With HSE06, we obtain for TiWPtAl3 (space group Amm2) a formation energy of -0.6 eV per atom.

With RPA@r2SCAN, we obtain for LiScNiSn (space group #216) (remark: doubtful: it includes the strain energy of another functional's geometry) a formation energy of -0.7 eV per atom.

With WC, we obtain for In6N2P3As (space group P3m1) a formation energy of 0.0 eV per atom.

Calculations on ZrMg2Ga (space group #139) with HSE06 yield a formation energy of -0.1 eV per atom.